At the r²SCAN level, Lu<sub>3</sub>TlC [Pm-3m] shows a solar absorptance of an opaque sample of 54 %, a VLT (10 nm film) of 26 % and a mean interband ε″ (800–2500 nm) of 16. At the r²SCAN level, Ca<sub>2</sub>AuP [Amm2] shows a solar absorptance of an opaque sample of 63 %, a VLT (10 nm film) of 32 %, a hyperbolic spectral bandwidth Δ(ħω) of 0.00 eV and a mean interband ε″ (800–2500 nm) of 7.6.